Calculated properties

## the reaction CH3C(CH)CH3* → CH3C(C)CH3* + H* on Si-terminated TaSi2(10-12)
harmonic transition-state theory on r2SCAN+rVV10//rev-vdW-DF2 results
remark: the same calculation in rev-vdW-DF2 missed its lab check on barriers
log10(k_f/s⁻¹) at 200 °C: 3.1
log10(k_f/s⁻¹) at 300 °C: 4.8
log10(k_f/s⁻¹) at 400 °C: 6.0
log10 of the backward rate constant in site⁻¹ s⁻¹ at 300 °C and unit coverages: 4.4